{"compound": "Lu2ScInGaN5", "space_group": "Imm2, No. 44", "method": "hybrid DFT (HSE06)", "crystallographic density D_x [g/cc]": 8.937, "average distance from each atom to its closest neighbor [Å]": 2.236, "lattice parameter along the a axis [Å]": 3.243, "lattice parameter b [Å]": 4.646, "c-axis length [Å]": 16.02, "mean bond length at the Sc site for 6-fold coordination [Å]": 2.280}
{"compound": "ZrTi", "space_group": "P-6m2, No. 187", "system": "1 + 1 superlattice", "method": "DFT (PBEsol)", "crystallographic density D_x [g/cc]": 5.868, "average distance from each atom to its closest neighbor [Å]": 3.002, "lattice parameter along the a axis [Å]": 3.060, "c-axis length [Å]": 4.855, "mean bond length at the Ti site for 12-fold coordination [Å]": 3.031, "mean bond length at the Zr site for 12-fold coordination [Å]": 3.031}